hydroxylated α-cristobalite SiO₂(101) with 4.9 single silanols per nm², reaction O-H* + AlCl3 → O-AlCl2* + HCl (first ligand exchange), in-plane supercell area 1.63 nm²
functional: ωB97M-V//r2SCAN+rVV10
remark: not checked against measurements
adsorption energy before reaction (negative if bound): -1.68 eV
ΔE_rxn from the separated reactants to the separated products: -1.33 eV
ΔE_rxn from the separated reactants to the adsorbed products, prior to desorption: -1.65 eV
desorption energy of the gas-phase product: 0.32 eV